According to revTPSS, an Y_Cr center (12-fold site) in A15 chromium metal (1 of 32 replaced) has a density of states within about 0.4 eV of the Fermi energy of 0.958 states/eV per atom.

At the DFT-PBEsol level, the (010) surface of MnTiVS4 (Cm) (8.1 Å film) (remark: doubtful) shows a mean NN distance of 2.265 Å, a vertical distance between the film's topmost and bottommost nuclei of 7.776 Å and a shortest interatomic distance of 2.160 Å.

At the DFT (LDA) level, the (110) surface of La2Se3 (P21/m) (11.3 Å film) shows a theoretical lowest direct bandgap of 1.251 eV. As measured, bulk La2Se3 (I-43d) has a band gap of 2.3 eV.

At the DFT-r2SCAN level, a V_As⁰ center (9-fold site) in HfCo6As4 (P-6m2, no. 187) (33-atom supercell, referenced to the pure elements) (remark: doubtful: it includes the strain energy of another functional's geometry) shows a formation energy of 2.15 eV.

According to DFT-r2SCAN, an O_C center in V4Au2CN (P-3m1, no. 164) (1 of 4 replaced) has an a-axis length of 2.943 Å, a unit-cell edge length c of 13.09 Å, a ⟨d⟩ from the doped site to its 6 NNs of 2.028 Å and a volumetric strain based on volume per atom of 0.050 %.

According to DFT-r2SCAN, Zr5NiPt2 (P-4m2, no. 115) has a density of states within about 0.4 eV of the Fermi energy of 0.811 states/eV per atom.

According to DFT-r2SCAN, the Y5PtTe4 (110) surface (I4/mmm, no. 139) (slab thickness = 11.9 Å) has a surface formation energy of 0.49 J/m^2.

According to PET-OMat-S (machine-learned potential), Rh4Ni3Ge (I4/mmm, no. 139) has a formation energy per atom of -0.10 eV/atom.